Q: What does DFT (r2SCAN) give for an In atom (neighbours O at 2.04, 2.11, 2.16, 2.24 and 2.26 Å; H at 2.13 Å; nearest metal Zn at 3.04 Å; 2.13 Å from the defect) at an O vacancy holding two H (charge +1; as two H on metals; the missing O was bonded to 3 In and 1 Zn; nearest metals Zn at 1.7 Å, In at 2.3 Å, In at 2.3 Å, In at 2.5 Å and Zn at 3.0 Å) in amorphous InGaZnO4 (remark: a learned potential made the glass; the structure isn't a minimum in HSE06; this method's Ga and In couplings were 30 to 70% too small in two measured radicals; the isotropic part lacks core polarization; this form is never the stable one in HSE06)?
A: The isotropic hyperfine parameter a for In-115 is 18.8 MHz, the weakest principal hyperfine coupling to the indium-115 nucleus is 2.6 MHz, the principal ¹¹⁵In hyperfine coupling constant of intermediate magnitude is 8.0 MHz and the principal hyperfine parameter Aii of ¹¹⁵In (largest in magnitude) is 45.9 MHz.